Calculations on polar orthorhombic (Pca21) Hf0.5Zr0.5O2 with Gd on 6.25% of the cation sites and compensating vacancies on 1.56% of the O sites ((001) film at +1% biaxial strain, one quasi-random Hf15Zr15Gd2O63 cell, uniform polarization reversal with the polar and spacer layers swapping roles) with r2SCAN+rVV10 yield a mean travel of the anions relative to the cations of 0.512 Å and an effective charge of an anion over its travel of -1.92 e.
Calculations on polar orthorhombic (Pca21) HfO2 with Ni on 3.12% of the cation sites and compensating vacancies on 1.56% of the O sites (stress-free, one quasi-random Hf31NiO63 cell, uniform polarization reversal with oxygen crossing the cation planes, through Pbcm) with r2SCAN+rVV10 yield a mean travel of the anions relative to the cations of 0.704 Å and an effective charge of an anion over its travel of -2.02 e.
With r2SCAN+rVV10, we obtain for Pca2₁ ZrO2 with 6.25% Y on cation sites, compensated by vacancies on 1.56% of O sites ((001)-oriented film at 0% epitaxial strain, biaxial, one Zr30Y2O63 special quasirandom structure, uniform switching through the t-phase) a mean travel of the anions relative to the cations of 0.528 Å and an effective charge of an anion over its travel of -1.97 e.
Calculations on Pca2₁ HfO2 ((101) film at 0% in-plane biaxial strain, single-domain switching, polar and nonpolar (spacer) layers trading places) with r2SCAN+rVV10 yield a mean travel of the anions relative to the cations of 0.572 Å and an effective charge of an anion over its travel of -1.95 e.
Calculations on polar orthorhombic (Pca21) ZrO2 with Gd on 3.12% of the cation sites and F on 1.56% of the anion sites (stress-free, one quasi-random Zr31GdO63F cell, uniform polarization reversal with the polar and spacer layers swapping roles) with r2SCAN+rVV10 yield a mean travel of the anions relative to the cations of 0.570 Å and an effective charge of an anion over its travel of -1.95 e.
With r2SCAN+rVV10, we obtain for cation-codoped polar orthorhombic Hf0.5Zr0.5O2 containing Y (6.25% of cation sites) and Ta (6.25% of cation sites) (fully relaxed at zero stress, one Hf14Zr14Y2Ta2O64 special quasirandom structure, uniform switching path that exchanges the polar and spacer layers) a mean travel of the anions relative to the cations of 0.570 Å and an effective charge of an anion over its travel of -1.96 e.
With r2SCAN+rVV10, we obtain for polar orthorhombic (Pca21) Hf0.5Zr0.5O2 with La on 6.25% of the cation sites and compensating vacancies on 1.56% of the O sites ((001) film at +2% biaxial strain, one quasi-random Hf15Zr15La2O63 cell, uniform polarization reversal with oxygen crossing the cation planes, through Pbcm) a mean travel of the anions relative to the cations of 0.734 Å and an effective charge of an anion over its travel of -2.09 e.
Calculations on polar orthorhombic (Pca21) HfO2 with Si on 3.12% of the cation sites (stress-free, one quasi-random Hf31SiO64 cell, uniform polarization reversal with the polar and spacer layers swapping roles) with r2SCAN+rVV10 yield a mean travel of the anions relative to the cations of 0.521 Å and an effective charge of an anion over its travel of -1.93 e.
With r2SCAN+rVV10, we obtain for Pca2₁ Hf0.5Zr0.5O2 (ε = +1% (biaxial), (111) film, Hf16Zr16O64 SQS supercell, uniform P reversal, oxygen moving across the cation planes via a Pbcm structure) a mean travel of the anions relative to the cations of 0.714 Å and an effective charge of an anion over its travel of -2.04 e.
With r2SCAN+rVV10, we obtain for wurtzite AlN with substitutional Ca (4.17% of cations) and substitutional O (4.17% of anions) (σ = 0, Al46Ca2N46O2 SQS (one configuration), homogeneous P reversal, wurtzite → h-BN-like → inverted wurtzite) a mean travel of the anions relative to the cations of 1.166 Å and an effective charge of an anion over its travel of -2.93 e.
Calculations on the polar Pca2₁ phase of HfO2 with 12.5 cat.% Ce (zero stress, single Hf28Ce4O64 SQS, homogeneous polarization switching via Pbcm, O ions crossing the cation planes) with r2SCAN+rVV10 yield a mean travel of the anions relative to the cations of 0.739 Å and an effective charge of an anion over its travel of -2.05 e.
Calculations on wurtzite GaN with Mg on 33.3% of the cation sites and Nb on 16.7% of the cation sites (stress-free, one quasi-random Ga24Mg16Nb8N48 cell, uniform polarization reversal through the layered hexagonal structure) with r2SCAN+rVV10 yield a mean travel of the anions relative to the cations of 1.176 Å and an effective charge of an anion over its travel of -3.06 e.
With r2SCAN+rVV10, we obtain for polar orthorhombic (Pca21) HfO2 with Sr on 6.25% of the cation sites and compensating vacancies on 3.12% of the O sites, with the dopants filling adjacent cation planes in turn, normal to the polar phase's b axis (uniform P → −P switching, polar ↔ spacer layer conversion, unstressed Hf30Sr2O62 cell) a mean travel of the anions relative to the cations of 0.491 Å and an effective charge of an anion over its travel of -1.94 e.
With r2SCAN+rVV10, we obtain for Pca2₁ ZrO2 with 3.12% Ba on cation sites, compensated by vacancies on 1.56% of O sites (ε = +2% (biaxial), (111) film, Zr31BaO63 SQS supercell, uniform P reversal, spacer and polar layers trading places) a mean travel of the anions relative to the cations of 0.498 Å and an effective charge of an anion over its travel of -1.96 e.
With r2SCAN+rVV10, we obtain for orthorhombic Pca2₁ ZrO2 with Ce on 6.25% of cation sites, the dopants ordered in consecutive neighbouring cation planes perpendicular to the polar phase's b axis (zero stress, Zr30Ce2O64 supercell, homogeneous polarization switching via the tetragonal phase) a mean travel of the anions relative to the cations of 0.561 Å and an effective charge of an anion over its travel of -1.96 e.
Calculations on the polar Pca2₁ phase of HfO2 with 6.25 cat.% Ti ((111)-oriented film at -1% epitaxial strain, biaxial, one Hf30Ti2O64 special quasirandom structure, uniform switching through the t-phase) with r2SCAN+rVV10 (remark: the tetragonal structure is distorted) yield a mean travel of the anions relative to the cations of 0.585 Å and an effective charge of an anion over its travel of -1.96 e.
With r2SCAN+rVV10, we obtain for wurtzite GaN co-doped with Ca (8.33% of cation sites) and Ge (8.33% of cation sites) (σ = 0, Ga40Ca4Ge4N48 SQS (one configuration), homogeneous P reversal, wurtzite → h-BN-like → inverted wurtzite) a mean travel of the anions relative to the cations of 1.285 Å and an effective charge of an anion over its travel of -2.98 e.
With r2SCAN+rVV10, we obtain for La,Sc-codoped polar orthorhombic (Pca2_1) HfO2 with La on 6.25% and Sc on 6.25% of the cation sites and compensating vacancies on 3.12% of the O sites (zero stress, single Hf28La2Sc2O62 SQS, homogeneous polarization switching via Pbcm, O ions crossing the cation planes) a mean travel of the anions relative to the cations of 0.702 Å and an effective charge of an anion over its travel of -2.04 e.
Calculations on cation-codoped polar orthorhombic HfO2 containing Gd (12.5% of cation sites) and Nb (12.5% of cation sites) (stress-free, single Hf24Gd4Nb4O64 special quasirandom structure, collective polarization reversal through the nonpolar tetragonal intermediate) with r2SCAN+rVV10 yield a mean travel of the anions relative to the cations of 0.571 Å and an effective charge of an anion over its travel of -1.97 e.
With r2SCAN+rVV10, we obtain for Al,Ga-codoped polar orthorhombic (Pca2_1) Hf0.5Zr0.5O2 with Al on 3.12% and Ga on 3.12% of the cation sites and compensating vacancies on 1.56% of the O sites (stress-free, single Hf15Zr15AlGaO63 special quasirandom structure, collective polarization reversal through the nonpolar tetragonal intermediate) (remark: the tetragonal structure is distorted) a mean travel of the anions relative to the cations of 0.476 Å and an effective charge of an anion over its travel of -1.96 e.
Calculations on Pca2₁ Hf0.5Zr0.5O2 with 3.12% Zn on cation sites, compensated by vacancies on 1.56% of O sites (zero stress, single Zr16Hf15ZnO63 SQS, homogeneous polarization switching via Pbcm, O ions crossing the cation planes) with r2SCAN+rVV10 yield a mean travel of the anions relative to the cations of 0.706 Å and an effective charge of an anion over its travel of -2.01 e.
Calculations on Pca2₁ Hf0.5Zr0.5O2 with 6.25% Gd on cation sites, compensated by vacancies on 1.56% of O sites (stress-free, single Hf15Zr15Gd2O63 special quasirandom structure, collective polarization reversal through the nonpolar tetragonal intermediate) with r2SCAN+rVV10 (remark: the tetragonal structure is distorted) yield a mean travel of the anions relative to the cations of 0.535 Å and an effective charge of an anion over its travel of -1.96 e.
Calculations on Pca2₁ Hf0.5Zr0.5O2 with 12.5% Lu on cation sites, compensated by vacancies on 3.12% of O sites (zero stress, single Hf14Zr14Lu4O62 SQS, homogeneous polarization switching via Pbcm, O ions crossing the cation planes) with r2SCAN+rVV10 yield a mean travel of the anions relative to the cations of 0.769 Å and an effective charge of an anion over its travel of -2.01 e.
With r2SCAN+rVV10, we obtain for Pca2₁ HfO2 with 3.12% Mg on cation sites, compensated by vacancies on 1.56% of O sites ((111)-oriented film at +2% epitaxial strain, biaxial, one Hf31MgO63 special quasirandom structure, uniform switching through the t-phase) (remark: the tetragonal structure is distorted) a mean travel of the anions relative to the cations of 0.500 Å and an effective charge of an anion over its travel of -1.94 e.